Computed values

| compound | space group | case | method | remark | result |
|---|---|---|---|---|---|
| Lu<sub>2</sub>PoO<sub>2</sub>(001) surface | I4/mmm | alternate slab termination | r2SCAN+rVV10 | may be polar | surface energy 1.5 J/m2 |
| BaIn2GeTe6 | I422 | (101) surface | r2SCAN+rVV10 | - | surface energy 0.3 J/m2 |
| Li<sub>2</sub>Nb<sub>8</sub>Rh<sub>7</sub>Pt<sub>2</sub> | R-3m | - | r2SCAN+rVV10 | the magnetic order is undecided | largest atomic moment 0.17 μB; magnetisation 0.01 T; size of the spin polarisation at Fermi level 2 %; lead of parallel spins over the best other order 0.0 meV per magnetic atom |
| LaEr<sub>2</sub>S<sub>3</sub>F<sub>3</sub> | P4/nmm | - | r²SCAN | - | formation energy -3.4 eV/atom |